{"formula": "Ca3Ir2Si4", "sg": "C2/m", "case": "neutral Ir-on-Si antisite defect (IrSi) (next to 3 Ir), 27-site supercell", "xc": "TASK", "density of states within about 0.4 eV of the Fermi energy [states/eV per atom]": 0.384}